Computed values

According to r²SCAN, AlSbOF4 in No. 9 has a density of 3.97 g cm⁻³, an energy above the convex hull of competing phases of 37 meV atom⁻¹ and a cohesive energy of the solid of 4.78 eV per atom.
At the r²SCAN level, Na4Mn4P3N in No. 63 shows a density of 3.26 g cm⁻³ and a cohesive energy of the solid of 3.28 eV per atom.